DFT results

| compound | symmetry | system | functional | result |
|---|---|---|---|---|
| Bi4Ca4O8IBr3 | Cm, no. 8 | - | hybrid DFT (HSE06) | computed energy band gap 4.23 eV |
| K2RbFrBrCl3 | Pm, no. 6 | - | DFT (PBEsol) | computed energy band gap 4.47 eV |
| Ni2MoTi3 | P4/mmm, no. 123 | (110) surface plane, 8.7 Å film | DFT (PBEsol) | electron work function 4.36 eV |
| Al3Ga2In2N7 | Cm, no. 8 | - | DFT (r2SCAN) | lattice parameter a 23.19 Å; b 3.227 Å; lattice constant c 4.584 Å |